r²SCAN+D4 predicts that bismuth telluride iodide (P3m1) has a reaction energy for loss of iodine as a solid of 0.79 eV/atom. r²SCAN+rVV10 predicts that Mg₂ZrI₆ (P3m1) (remark: the crystal is unstable) has a reaction energy for loss of iodine as a solid of 1.40 eV/atom.